Calculated properties

Calculations on H2O adsorbed on a full inhibitor layer of hexafluoroacetylacetone (enol) (bound by Hhfac + NH2* → C5HO2F6* + NH3; 1.7 per nm²) on amorphous Si3N4 with surface densities of 4.3 NH2 and 4.3 NH per nm² (1.16 nm² cell) with rev-vdW-DF2//r2SCAN+rVV10 (remark: r2SCAN+rVV10 missed its lab check on layers' densities and losses; one patch of a glass that a learned potential made; the slab has a lower form) yield a molecular adsorption energy (negative if bound) of -0.30 eV.
Calculations on bis(cyclopentadienyl)dihydridomolybdenum adsorbed on TiN(111), with a full layer of O in the places of the next N, and H on one O in three (0.93 nm² cell) with r2SCAN+rVV10 (remark: not checked against measurements) yield a molecular adsorption energy (negative if bound) of -1.10 eV.
With r2SCAN+rVV10, we obtain for WCl5 adsorbed on a full inhibitor layer of acetylacetone (enol) (bound by Hacac + OH* → C5H7O2* + H2O; 3.6 per nm²), less one molecule per cell, on amorphous Al2O3 with 7.2 OH per nm² (1.11 nm² cell) (remark: not checked against measurements; one patch of a glass that a learned potential made; the slab has a lower form) a molecular adsorption energy (negative if bound) of -1.31 eV.
With r2SCAN+rVV10, we obtain for Mo(CO)6 adsorbed on a full inhibitor layer of acetylacetone (enol) (bound by Hacac → C5H7O2* + ½ H2; 3.3 per nm²), less one molecule per cell, on bare molybdenum(110) (1.54 nm² cell) (remark: not checked against measurements) a molecular adsorption energy (negative if bound) of -0.52 eV.
With optB88-vdW//r2SCAN+rVV10, we obtain for RuO4 adsorbed on a full inhibitor layer of acetic acid (bound by AcOH + OH* → C2H3O2* + H2O; 0.7 per nm²) on amorphous SiO2 with a methylated surface, used as a model of SiOCH, having 2.8 Si-CH3 and 1.4 OH per square nanometer (1.45 nm² cell) (remark: not checked against measurements; one patch of a glass that a learned potential made; the slab may have a lower form) a molecular adsorption energy (negative if bound) of -0.70 eV.
With optB88-vdW//r2SCAN+rVV10, we obtain for bis(ethylcyclopentadienyl)ruthenium adsorbed on a full inhibitor layer of N,N-dimethylaniline (bound by PhNMe2 → C8H10N* + ½ H2; 1.9 per nm²) on bare ruthenium(0001) (1.57 nm² cell) (remark: not checked against measurements) a molecular adsorption energy (negative if bound) of -0.98 eV.
Calculations on tricarbonyl(trimethylenemethane)ruthenium adsorbed on a full inhibitor layer of acetic acid (bound by AcOH + OH* → C2H3O2* + H2O; 4.1 per nm²) on OH-terminated amorphous TiO2 (4.1 OH nm⁻²) (1.46 nm² cell) with ωB97M-V//r2SCAN+rVV10 (remark: not checked against measurements; one patch of a glass that a learned potential made) yield a molecular adsorption energy (negative if bound) of -0.85 eV.
With RPBE//r2SCAN+rVV10, we obtain for H2O adsorbed on a full inhibitor layer of bis(dimethylamino)dimethylsilane (bound by SiMe2(NMe2)2 → SiC4H12N* + C2H6N*; 1.3 per nm²) on bare tungsten(110) (1.48 nm² cell) (remark: r2SCAN+rVV10 missed its lab check on layers' densities and losses) a molecular adsorption energy (negative if bound) of 0.50 eV.
With optB88-vdW//r2SCAN+rVV10, we obtain for MoO2Cl2 adsorbed on a full inhibitor layer of acetic acid (bound by AcOH + OH* → C2H3O2* + H2O; 3.9 per nm²), less one molecule per cell, on OH-terminated amorphous Ta2O5 (4.7 OH nm⁻²) (1.27 nm² cell) (remark: not checked against measurements; one patch of a glass that a learned potential made; the slab has a lower form) a molecular adsorption energy (negative if bound) of -1.76 eV.
Calculations on pyridine adsorbed on amorphous WO3 with 4.1 OH per nm² (a model of tungsten's native oxide) (1.46 nm² cell) with r2SCAN+rVV10 (remark: not checked against measurements; one patch of a glass that a learned potential made) yield a molecular adsorption energy (negative if bound) of -1.22 eV.
With RPBE//r2SCAN+rVV10, we obtain for MoO2Cl2 adsorbed on clean NiAl(110) (0.92 nm² cell) (remark: not checked against measurements; a structure isn't fully relaxed) a molecular adsorption energy (negative if bound) of -0.78 eV.
With HSE06-D3(BJ)//r2SCAN+rVV10, we obtain for MoCl5 adsorbed on a full inhibitor layer of ethanol (bound by EtOH + OH* → C2H5O* + H2O; 5.6 per nm²), less one molecule per cell, on Cu2O(100) with 5.6 bridging OH per nm² (a model of copper's native oxide) (1.43 nm² cell) (remark: not checked against measurements) a molecular adsorption energy (negative if bound) of -1.79 eV.
With HSE06-D3(BJ)//r2SCAN+rVV10, we obtain for bis(cyclopentadienyl)ruthenium adsorbed on Si(100)-(2×1), with one H on each dimer atom (1.18 nm² cell) (remark: not checked against measurements) a molecular adsorption energy (negative if bound) of -0.68 eV.
With r2SCAN+rVV10, we obtain for RuO4 adsorbed on disordered RuO2 layer on Ru(0001), with 3.8 OH per nm² (a model of ruthenium's native oxide) (1.57 nm² cell) (remark: not checked against measurements; a structure isn't fully relaxed; includes a rearrangement of the surface; its electronic state is in doubt; one patch of a glass that a learned potential made) a molecular adsorption energy (negative if bound) of -2.51 eV.
Calculations on tricarbonyl(trimethylenemethane)ruthenium adsorbed on a full inhibitor layer of acetylacetone (enol) (bound by Hacac → C5H7O2* + H*; 2.6 per nm²) on pristine C54-TiSi2(001) (1.57 nm² cell) with rev-vdW-DF2//r2SCAN+rVV10 (remark: not checked against measurements; the slab has a lower form) yield a molecular adsorption energy (negative if bound) of -0.42 eV.
Calculations on MoCl5 adsorbed on a full inhibitor layer of ethanol (bound by EtOH + OH* → C2H5O* + H2O; 3.4 per nm²), less one molecule per cell, on amorphous MoO3 with 4.1 OH/nm² (model of the native oxide on Mo) (1.46 nm² cell) with optB88-vdW//r2SCAN+rVV10 (remark: not checked against measurements; one patch of a glass that a learned potential made) yield a molecular adsorption energy (negative if bound) of -1.57 eV.
Calculations on tetrakis(dimethylamido)hafnium adsorbed on a full inhibitor layer of methoxytrimethylsilane (bound by SiMe3(OMe) + H* → SiC3H9* + CH4O; 2.5 per nm²), less one molecule per cell, on OH-terminated amorphous HfO2 (6.7 OH nm⁻²) (1.19 nm² cell) with rev-vdW-DF2//r2SCAN+rVV10 (remark: not checked against measurements; one patch of a glass that a learned potential made) yield a molecular adsorption energy (negative if bound) of -0.83 eV.
Calculations on HfCl4 adsorbed on a full inhibitor layer of acetic acid (bound by AcOH + OH* → C2H3O2* + H2O; 5.7 per nm²), less one molecule per cell, on wurtzite CoO(0001) with 5.7 bridging OH per nm² (a model of cobalt's native oxide) (1.40 nm² cell) with r2SCAN+rVV10 (remark: not checked against measurements; includes a rearrangement of the surface) yield a molecular adsorption energy (negative if bound) of -2.15 eV.
Calculations on HfCl4 adsorbed on a full inhibitor layer of (dimethylamino)trimethylsilane (bound by SiMe3(NMe2) → SiC5H14N* + ½ H2; 2.0 per nm²) on bare cobalt(0001) (1.47 nm² cell) with optB88-vdW//r2SCAN+rVV10 (remark: not checked against measurements; it binds more strongly between the inhibitors) yield a molecular adsorption energy (negative if bound) of -0.78 eV.
Calculations on H2 adsorbed on MoOCl4-reacted AlN(0001) (N-H* → N-MoOCl3*, HCl byproduct) with an initial termination of NH2 on 3/4 and NH3 on 1/4 of the top Al sites (1.00 nm² cell) with rev-vdW-DF2//r2SCAN+rVV10 (remark: not checked against measurements; the polar slab has an unscreened field; the precursor's own reaction is doubtful; the reference surface relaxed to a lower form) yield a molecular adsorption energy (negative if bound) of -0.07 eV.